Simulation summary

crystal & symmetry & system & functional & remark & result \\
\hline
UTcC2 & Pnma & +3% shear strain between [001] and [100] & HSE12 & - & density of states within about 0.4 eV of the Fermi level 0.553 states/eV per atom \\
MnN & I4/mmm & +2% biaxial strain in the (100) plane & PET-OMat-S (machine-learned potential) & - & energy relative to the unstrained cell 5.308 meV/atom; mean in-plane stress, positive in tension 4.016 GPa \\
Ac2SiCl2 & P-3m1 & - & LDA (VWN) & doubtful & hole mass (harmonic mean over directions) 0.937 m_e \\
HI3 & P21/m & - & PET-MAD-S 1.6+D3(BJ) (machine-learned potential) & - & lowest optical phonon at the zone centre (negative if imaginary) -278.2 cm⁻¹ \\
ScRhPb & Pnma & - & MACE-MPA-0 (machine-learned potential) & - & formation energy -0.52 eV/atom \\
ZrTi2WC4 & C2/m & - & r2SCAN+D3(BJ)+SOC & - & density of states within about 0.2 eV of the Fermi level 0.291 states/eV per atom \\
C4H12CuN2O4 & P21/c & at 2 GPa & r2SCAN+D3(BJ) & - & largest spin moment on one atom 0.647 μB \\
InAl3SbAs3 & P3m1 & +2% biaxial strain in the (0001) plane, other dimensions held & DFT-HSE06 & - & computed band gap 1.01 eV \\
Ru2Ir3Co & Amm2 & +1% uniaxial strain along [100] & DFT-PBEsol & - & density of states within about 0.2 eV of the Fermi level 1.107 states/eV per atom; spin polarisation near the Fermi level 3.36 %; largest spin moment on one atom 0.874 μB; energy relative to the unstrained cell 2.220 meV/atom; uniaxial stress, positive in tension 5.320 GPa \\
MnGe & Pm-3m & - & PET-OMat-S (machine-learned potential) & - & volume 12.6 Å³/atom \\
Mn2Zn5Ga & Pbam & - & DFT-HSE06 & - & density of states within about 0.4 eV of the Fermi level 0.348 states/eV per atom; spin polarisation near the Fermi level -28.76 %; largest spin moment on one atom 4.141 μB \\
ordered MoSSe0.5Te0.5 & - & nanosheet, +2.4% biaxial strain in its plane & MGGAC & - & mean electron effective mass 0.47 m_e \\
RbBr3 & R-3m & - & WC & - & elastic constant C11 10.91 GPa; elastic constant C12 11.51 GPa; elastic constant C13 10.54 GPa; elastic constant C33 19.14 GPa; elastic constant C44 -0.46 GPa \\
Ca2LaBiO6 & R-3 & - & DFT-HSE06 & - & computed smallest direct gap 4.334 eV \\
RhPt3 & Pm-3m & -1.2% biaxial strain in the (001) plane & DFT-r2SCAN & - & density 19.35 g/cm³; mean distance to the nearest neighbour 2.729 Å; shortest distance from Pt to its first shell of neighbours 2.729 Å; longest distance from Pt to its first shell of neighbours 2.766 Å; strain normal to the (001) plane 1.500 % \\
MnIr7 & I4/mmm & - & PBEsol+DMFT & - & largest lasting moment of a d shell in the paramagnet 2.237 μB; largest instantaneous moment of a d shell 2.840 μB \\
C3H3IO2 & Cmce & at 1 GPa & r2SCAN+rVV10 & - & hole mass (harmonic mean over directions) 2.483 m_e \\
Sc10Sb3P5Te2 & Amm2 & - & DFT-r2SCAN & - & formation energy -1.39 eV/atom \\
Ir3Ni & R-3m & - & DFT (LDA) & - & volume 13.0 Å³/atom \\
Ru3Ir2Cu2 & R-3m & - & r2SCAN+rVV10 & doubtful: it includes the strain energy of another functional's geometry & formation energy 0.14 eV/atom \\
BaGa2Se2Te2 & Cccm & - & DFT-r2SCAN & - & hole mass (harmonic mean over directions) 0.661 m_e; shear modulus (Hill average) 15.12 GPa; Young's modulus (Hill average) 38.04 GPa; Poisson's ratio (Hill average) 0.258; longitudinal speed of sound in a polycrystal 3.059 km/s \\
Co5Pb & Cmmm & - & BEEF-vdW & - & density of states within about 0.2 eV of the Fermi level 1.288 states/eV per atom; spin polarisation near the Fermi level -71.21 %; largest spin moment on one atom 1.615 μB \\
GeSi6C6Sn & R3m & - & LAK & - & density of states within about 0.4 eV of the Fermi level 0.089 states/eV per atom \\
C2H6Hg & P21/c & at 1 GPa & DFT (LDA) & - & computed band gap 4.05 eV \\
PbSn2HgTe4 & Imma & Imma order with 46% unlike pairs & DFT (LDA) & - & density of states within about 0.4 eV of the Fermi level 0.321 states/eV per atom \\
ordered In0.5Ga0.5P & P3m1 & -3% biaxial strain in the (0001) plane & DFT-r2SCAN & - & hole mass (harmonic mean over directions) 0.303 m_e; energy relative to the unstrained cell 23.44 meV/atom; mean in-plane stress, positive in tension -5.584 GPa \\
TaSn3S4Te4 & Pm & - & optPBE-vdW & doubtful: it includes the strain energy of another functional's geometry & formation energy -0.31 eV/atom \\
NbGaF3 & Pm-3m & - & r2SCAN-L & - & volume 15.3 Å³/atom \\
NaBe2Zn2P3 & R3m & R3m order with 50% unlike pairs & DFT-PBEsol & - & onset of strong absorption (10 per μm) 1.869 eV; reflectance at 589 nm 34.32 %; refractive index at 589 nm 3.746; extinction coefficient at 589 nm 0.538; refractive index at 193 nm 1.027; extinction coefficient at 193 nm 2.617 \\
cubic CaF2 & - & - & WC & - & mean electron effective mass 0.55 m_e \\
MgAu2Ga & P63/mmc & +1% biaxial strain in the (11-20) plane & r2SCAN+rVV10 & - & density of states within about 0.2 eV of the Fermi level 0.206 states/eV per atom \\
Sc3Ir2Zn & P4/mmm & - & r2SCAN-L & - & formation energy -0.88 eV/atom \\